| formula | symmetry | case | theory | remark | result |
|---|---|---|---|---|---|
| LaYTl2Te3S | Pm | - | DFT (PBEsol) | - | formation energy per atom -1.15 eV per atom |
| B$_4$AsP$_3$ | P6$_3$mc | - | PET-MAD-S 1.6 (machine-learned potential) | - | elastic modulus C$_{44}$ 124.4 GPa; highest phonon frequency at q = 0 for the cell used in the calculation 793.6 cm-1; mixing enthalpy with respect to P63mc BP and P63mc BAs 11.32 meV per atom; Poisson's ratio from the Hill-averaged bulk and shear moduli 0.148; empirical Vickers hardness estimate 22.38 GPa; longitudinal sound speed in the polycrystalline material 9.983 km/s |
| MgGaAlSe2Te2 | C2 | - | DFT (PBEsol) | - | bulk modulus K 33 GPa |
| B3 aluminium antimonide | - | under biaxial strain of +1.5% in the (110) plane, other dimensions fixed | r2SCAN meta-GGA | - | mean nearest-neighbour distance 2.696 Å; min. Sb–1NN distance 2.696 Å; maximum distance from Sb to its first-shell neighbors 2.708 Å |
| CrWCl2F4 | C2/m | - | DFT (PBEsol) | - | V/N 18.5 Å³ per atom |
| Y$_2$ScPt$_6$Pd$_3$ | C2/m | biaxial ε$_∥$ = +0.75%, (010) plane | HSE06 hybrid DFT | - | V/N 16.8 Å³ per atom |
| C$_3$Si | Pmma | - | DFT-LDA | - | minimum optical phonon frequency ω$_{min}$ at the Γ point (imaginary modes negative) 263.3 cm-1 |
| Pb$_4$S$_2$SeTe | Cm | - | HSE06 hybrid DFT | - | calculated E$_g$ 0.94 eV |
| Sr2Au | Fm-3m | on the lattice of Sr2Ir | DFT (PBEsol) | - | mean density of states in a window of roughly ±0.2 eV centred on E$_F$ 0.959 states/eV per atom; ⟨v$_F$⟩ 4.113 10⁵ m/s |
| Al$_2$SSe$_2$ | I4$_1$md | - | r2SCAN meta-GGA | doubtful | κ$_L$,c(300 K) 4.716 W/(m·K) |
| Zn$_4$S$_3$Te | R3m | - | HSE06 hybrid DFT | - | calculated E$_g$ 1.16 eV |
| Rb$_2$NaAuO | P4/mmm | - | SOGGA11 | - | elastic modulus C$_{33}$ 30.82 GPa; elastic modulus C$_{44}$ 7.51 GPa; Poisson's ratio from the Hill-averaged bulk and shear moduli 0.213; longitudinal sound speed in the polycrystalline material 2.314 km/s; aggregate shear-wave velocity V$_S$ 1.397 km/s; Debye temperature from elastic constants 134.7 K |